Simulation summary

## NaCl-type PaC
r²SCAN results
mass density: 12.27 g/cm3
energy relative to competing phases: -52 meV/atom
cohesive energy (E_coh): 7.57 eV per atom
N(EF): 0.77 per eV per atom

## orthorhombic Cd₂SnO₄
r²SCAN results
mass density: 7.62 g/cm3
energy relative to competing phases: -16 meV/atom
cohesive energy (E_coh): 3.94 eV per atom